- double perovskite Sr$_{2}$CuOsO$_{6}$: r²SCAN elastic constant C$_{16}$ -0.6 GPa
- CuMnS$_{2}$ [P$\bar{4}$m2, no. 115]: r²SCAN reflectance at 450 nm 26 %, reflectance at 550 nm 15 %, reflectance at 633 nm 6 %, reflectance at 650 nm 4 %
- KTlCdGeTe$_{4}$ [I222, no. 23]: r2SCAN+rVV10 shear modulus 13.9 GPa, elastic modulus 35.2 GPa, negative ratio of transverse to axial strain 0.26, density 6.11 g/cm3, bulk modulus 24.5 GPa, universal anisotropy index A^U 0.28
- SrCaMnGaO$_{5}$ [C2, no. 5]: r2SCAN+U Mn 3d orbital occupancy per atom 4.9, occupied Mn 3d band center relative to the valence band maximum -3.56 eV, Ga 4s orbital occupancy per atom 0.5, occupied Ga 4s band center relative to the valence band maximum -5.75 eV, Ga 4p orbital occupancy per atom 0.8, occupied Ga 4p band center relative to the valence band maximum -3.42 eV
- HfTiAu$_{4}$ [P4/mmm, no. 123]: r²SCAN elastic constant C$_{11}$ 178 GPa, elastic constant C$_{12}$ 164 GPa, elastic constant C$_{13}$ 122 GPa, elastic constant C$_{33}$ 298 GPa, elastic constant C$_{44}$ 72.2 GPa, elastic constant C$_{66}$ 108 GPa
- SrLa$_{3}$Mn$_{3}$CrO$_{12}$ [R3, no. 146]: r2SCAN+U magnetic moment 0.40 μB per atom
- Ti2Fe [Cmcm]: r²SCAN shortest Ti–Fe distance 2.48 Å
- Sn$_{5}$TeSe$_{4}$ [C2/m, no. 12]: r2SCAN+rVV10 Sn 5s orbital occupancy per atom 1.9, band center ε_5s − E$_{F}$ of occupied Sn states -6.50 eV, Sn 5p orbital occupancy per atom 1.8, Te 5s orbital occupancy per atom 1.8, band center ε_5s − E$_{F}$ of occupied Te states -11.91 eV, Te 5p orbital occupancy per atom 4.3
- K$_{7}$BaY$_{2}$B$_{15}$O$_{30}$ [R32, no. 155]: r²SCAN elastic constant C$_{11}$ 69.8 GPa, elastic constant C$_{12}$ 44.7 GPa, elastic constant C$_{13}$ 44.6 GPa, elastic constant C$_{33}$ 86.4 GPa, elastic constant C$_{44}$ 33.5 GPa, elastic constant C$_{14}$ 19.4 GPa
- Ba$_{2}$Bi$_{3}$ [Pnna, no. 52]: r2SCAN+rVV10 DOS at the Fermi level 0.29 per eV per atom
- Ho2Co3Si5 [C2/c]: r²SCAN (remark: 4f moments left out) volume scaling exponent of the magnetic moment 5.68, bulk modulus 151 GPa
- Rb$_{5}$AgO$_{2}$S [P4/mmm, no. 123]: r2SCAN+rVV10 electron effective mass for density of states calculations 2.0 m0, N$_{c}$ at room temperature 7.2e+19 cm⁻³, energy separation between the two lowest conduction bands 1.62 eV, effective mass of holes 2.5 m0, m$_{h}$* (DOS) 7.4 m0, N$_{v}$ at room temperature 5e+20 cm⁻³
- Ra2AmReO6 [Fm-3m]: r²SCAN shortest Re–O distance 1.98 Å, shortest Am–O distance 2.31 Å, shortest Ra–O distance 3.04 Å
- NbPtGe [P-62m]: r²SCAN mean Bader atomic volume of niobium 14.4 Å^3, mean Bader atomic volume of platinum 19.5 Å^3, mean Bader atomic volume of germanium 14.4 Å^3
- La$_{6}$As$_{2}$Te$_{3}$S [C2/m, no. 12]: r2SCAN+rVV10 La 5d PDOS at E$_{F}$ (states/eV/La atom) 0.58, La 4f PDOS at E$_{F}$ (states/eV/La atom) 0.10, As 4s PDOS at E$_{F}$ (states/eV/As atom) 0.002, As 4p PDOS at E$_{F}$ (states/eV/As atom) 0.050, Te 5s PDOS at E$_{F}$ (states/eV/Te atom) 0.002, Te 5p PDOS at E$_{F}$ (states/eV/Te atom) 0.061
- β-silylpotassium: r²SCAN formation energy per atom -0.19 eV/atom